| Formula | Symmetry | Functional | Result |
|---|---|---|---|
| iron nickel germanide (FeNiGe) | #11 | DFT-r2SCAN | product of resistivity and electron mean free path along the least favourable axis 19.5 ×10⁻¹⁶ Ω m²; transport spin polarization 49 % |
| zirconium silver carbide (Zr3AgC) | #63 | DFT-r2SCAN | product of resistivity and electron mean free path along the least favourable axis 23.1 ×10⁻¹⁶ Ω m² |
| intermetallic LaZn12 | #139 | DFT-r2SCAN | product of resistivity and electron mean free path along the least favourable axis 21.3 ×10⁻¹⁶ Ω m² |
| lanthanum platinum phosphide (La2PtP2) | #194 | DFT-r2SCAN | product of resistivity and electron mean free path along the least favourable axis 83.4 ×10⁻¹⁶ Ω m² |
| intermetallic Ba3Au2Al7 | #166 | DFT-r2SCAN | product of resistivity and electron mean free path along the least favourable axis 17.1 ×10⁻¹⁶ Ω m² |
| Zr6GeAs3P2 | C2/m | DFT-r2SCAN | product of resistivity and electron mean free path along the least favourable axis 32.9 ×10⁻¹⁶ Ω m² |
| CuNi3S8 | R-3 | DFT-r2SCAN | product of resistivity and electron mean free path along the least favourable axis 39.1 ×10⁻¹⁶ Ω m²; transport spin polarization 38 % |
| Y4CSe3 | #139 | DFT-r2SCAN | product of resistivity and electron mean free path along the least favourable axis 25.4 ×10⁻¹⁶ Ω m² |